First-principles data

## magnesium zirconate in R-3, Li on the Mg site, 1 in 8
DFT (LDA) results
total spin magnetic moment of the cell: 0.998 μB
maximum atom-resolved spin moment: 0.091 μB

## Mo2Ir3B5 in Imm2, neutral B vacancy (site 3 of 3), 50-atom cell, from the pure elements
rev-vdW-DF2 results
remark: doubtful: it includes the strain energy of another functional's geometry
energy of formation: 2.43 eV

## NbPd9Ag2 in P4/mmm, Li on the Ag site, 1 in 4
SOGGA results
ΔE_sub: -0.68 eV

## TiP2S6 in R3, nanosheet, 1 layer
HSE06+D3 results
E_vac − E_VBM: 7.05 eV

## FeCo4, (0001) film, about 8 Å thick ({111} on the underlying cubic axes), with Pt for the outermost Co
rev-vdW-DF2+SOC results
calculated energy gap: 0.00 eV

## CdZn2S3 in Imm2, Ag substituting for Cd, 1 in 5
DFT (r2SCAN) results
cell length a: 3.866 Å
unit cell dimension b: 11.73 Å
unit-cell parameter c: 5.601 Å
doped-site bond distance d_avg, averaged over the 4 nearest neighbours: 2.507 Å
relative change in volume per atom: -0.755 %

## Sc4TiIr5 in P4/mmm, (1 1 0) surface, 8.7 Å film
MS-B86bl results
remark: doubtful: it includes the strain energy of another functional's geometry
surface energy: 1.99 J m-2

## Ga3Al2P2As3 in C2
DFT (LDA) results
VRH shear modulus G: 47.83 GPa
isotropic Young's modulus in the Voigt–Reuss–Hill (VRH) scheme: 119.7 GPa
isotropic Poisson ratio (VRH): 0.251
empirically predicted hardness HV: 7.223 GPa